Calculated properties

| Compound | Case | Method | Remark | Segregation energy from the film's middle (negative if favorable) [eV per Al] |
|---|---|---|---|---|
| a free-standing (101) film of 6 cation layers cut from tetragonal (P42/nmc) HfO2 | indexed on a 3.6 × 3.6 × 5.2 Å cell, bare, doped with 1 Al for Hf and 1 F for O per 45 Å² cell, dopants in the second cation layer | r2SCAN on r2SCAN+rVV10 geometries | the same calculation in r2SCAN+rVV10 missed its lab check; the doped film is only metastable; the doped film is only metastable with the dopants in the middle | -0.366 |
| unsupported (-111) nanosheet comprising 6 cationic layers of m-ZrO<sub>2</sub> (P21/c) | unpassivated, 44 Å² cell containing 2 Al_Zr and 1 oxygen vacancy, dopants in the second cation layer from the surface | r2SCAN on r2SCAN+rVV10 geometries | the same calculation in r2SCAN+rVV10 missed its lab check; the doped film is only metastable with the dopants in the middle | -0.398 |